Computed values

Task: estimate the DFT (r2SCAN) result for SrCo2Al9 in P6/mmm, no. 191.
Answer: G 68 GPa and Young's modulus E 163 GPa

Q: What does DFT (r2SCAN) give for RbSc5Te8 in C2/m, no. 12?
A: The G is 19 GPa and the Young's modulus E is 48 GPa.

Task: estimate the DFT-PBEsol result for Th3TlC2 in P63/mmc.
Answer: G 32 GPa and Young's modulus E 86 GPa

Q: What does DFT (r2SCAN) give for BiIrO4 in C2/c, no. 15?
A: The G is 67 GPa and the Young's modulus E is 166 GPa.

Task: estimate the r²SCAN+U result for KMn3O6 in C2/m.
Answer: G 35 GPa and Young's modulus E 90 GPa

Q: What does DFT (r2SCAN) give for Sr2CaO3 in Fddd?
A: The G is 65 GPa and the Young's modulus E is 159 GPa.

Task: estimate the DFT (r2SCAN) result for BaB2O4 in R3c.
Answer: G 12 GPa and Young's modulus E 33 GPa
When it is measured, the shear modulus is 11 GPa (β) and the Young's modulus is 30 GPa (β).

Task: estimate the r²SCAN+rVV10 result for InSn2Sb in I-42d, no. 122.
Answer: G 21 GPa and Young's modulus E 55 GPa

Q: What does DFT (r2SCAN) give for strontium magnesium tungstate in Fm-3m, no. 225?
A: The G is 93.4 GPa and the Young's modulus E is 231 GPa.

Q: What does DFT (r2SCAN) give for Y2NiZn16 in R3m, no. 160?
A: The G is 52 GPa and the Young's modulus E is 134 GPa.

Q: What does DFT (r2SCAN) give for YGa3N4 in Cm, no. 8?
A: The G is 57 GPa and the Young's modulus E is 153 GPa.

Q: What does DFT (r2SCAN) give for SrPb2SnTe4 in R-3m?
A: The G is 25 GPa and the Young's modulus E is 62 GPa.

Q: What does DFT (r2SCAN) give for lithium gallium selenide in Pna2_1, no. 33?
A: The G is 19 GPa and the Young's modulus E is 50 GPa.

Q: What does DFT (r2SCAN) give for LaBi2O4Cl in P4/mmm, no. 123?
A: The G is 31 GPa and the Young's modulus E is 81 GPa.

Q: What does r²SCAN+U give for Mn3OF5 in C2/m, no. 12?
A: The G is 35 GPa and the Young's modulus E is 93 GPa.

Task: estimate the DFT (r2SCAN) result for Ti6NbRh5 in Immm, no. 71.
Answer: G 69 GPa and Young's modulus E 186 GPa

Q: What does r²SCAN+U give for Ba3Ti3O8 in P-1, no. 2?
A: The G is 83 GPa and the Young's modulus E is 206 GPa.

Task: estimate the DFT (r2SCAN) result for Ru2O5 in C2/c.
Answer: G 97 GPa and Young's modulus E 245 GPa

Q: What does DFT (r2SCAN) give for ordered In0.5Al0.5O in R-3m, no. 166?
A: The G is 101 GPa and the Young's modulus E is 253 GPa.

Task: estimate the DFT (r2SCAN) result for Mo3Si4 in I4/mmm, no. 139.
Answer: G 79 GPa and Young's modulus E 213 GPa

Q: What does DFT (r2SCAN) give for BeGaPSe in R3m, no. 160?
A: The G is 54 GPa and the Young's modulus E is 132 GPa.

Task: estimate the DFT (r2SCAN) result for Hf6N5 in C2/m.
Answer: G 135.6 GPa and Young's modulus E 345 GPa

Task: estimate the DFT (r2SCAN) result for A15 Ti3Pt (NM calculation).
Answer: G 57.6 GPa and Young's modulus E 155 GPa

Q: What does r²SCAN+rVV10 give for Ga2AlAsSe3 in Cm, no. 8?
A: The G is 29 GPa and the Young's modulus E is 72 GPa.